Computed values

Task: estimate the PBE+D4 result for ordered Ga0.8Al0.2P(100) (Imm2) (5.8-Å-thick slab).
Answer: IP 5.62 eV

Task: estimate the DFT-PBE result for InAlO3(11-20) (R3c) (10.4-Å-thick slab).
Answer: IP 6.62 eV